Crystal  Space group  Theory  Occupied Sb 5p band center relative to the Fermi level [eV]  n(S 3p) per atom summed over filled states  Occupied S 3p band center relative to the Fermi level [eV]
USbS  P4/nmm  r²SCAN  -3.44  4.5  -4.01